pair of bare Cu(111) and, as its reference, amorphous SiO$_2$ with 4.1 OH/nm², initial uptake of (cyclopentadienyl)tris(dimethylamido)hafnium after the inhibitor 2,2,6,6-tetramethyl-3,5-heptanedione (enol) (100 Pa; a layer with a one-molecule gap in each cell wherever it stays), partial pressure of the precursor: 10 Pa by transition-state theory on r2SCAN+rVV10 (no better than guessing on published processes) (remark: this method missed its lab check on sticking probabilities; first steps on ideal surfaces, not a film's selectivity; one patch of a glass that a learned potential made; the limits are for a further step that takes 1 s or no time; the slab has a lower form; this approach missed its lab check on selectivity; uptake on Cu(111) may be too high; uptake on SiO2 is rough) -> lower bound on log10 of the ratio of uptake rates, Cu(111) to SiO$_2$, at 350 °C -0.3, upper limit of log10 of the uptake rate on Cu(111) over that on SiO$_2$ at 350 °C 1.5